Crystal	Symmetry	System	Functional	Electron affinity (EA) [eV]
Br6 Sn1 Zr1(11-20) surface	R-3	17.1 Å thick film	r2SCAN+D3(BJ)-ATM	4.92